First-principles data

At the LAK on r2SCAN geometries level, an In atom (bonded to 4 O at 2.00 to 2.12 Å) in InGaZnO₄ (amorphous, low density, 4.75 g/cm³) (non-defective cell, melt-quench realization 6) (remark: such values missed their lab check, which had only other elements; a learned potential made the glass) shows a nuclear quadrupole interaction constant C_Q(¹¹⁵In) of -246 MHz. At the r2SCAN level, an In atom (bonded to 6 O at 2.04 to 2.39 Å) in amorphous In2O3 (defect-free, quenched sample 1) (remark: such values missed their lab check, which had only other elements; a learned potential made the glass; the sign means little, as η is near 1) shows a nuclear quadrupole interaction constant C_Q(¹¹⁵In) of 272 MHz and a quadrupolar asymmetry of 0.93. According to r2SCAN, an In atom (bonded to 6 O; 3.35 Å from the defect) at an O vacancy holding one H (charge +1; as H on metal; the missing O was bonded to 2 In, 1 Ga and 1 Zn; nearest metals Ga at 1.9 Å, In at 2.4 Å, In at 2.5 Å, Zn at 2.6 Å and In at 3.4 Å) in amorphous indium gallium zinc oxide with an atomic ratio of In:Ga:Zn = 3:1:1 (remark: such values missed their lab check, which had only other elements; a learned potential made the glass) has a nuclear quadrupole interaction constant C_Q(¹¹⁵In) of 243 MHz and a quadrupolar asymmetry of 0.12. According to r2SCAN with semicore states, an In atom (bonded to 6 O at 2.11 to 2.28 Å) in amorphous indium gallium zinc oxide with an atomic ratio of In:Ga:Zn = 2:1:1 (non-defective cell, melt-quench realization 1) (remark: such values missed their lab check, which had only other elements; a learned potential made the glass) has a nuclear quadrupole interaction constant C_Q(¹¹⁵In) of 236 MHz.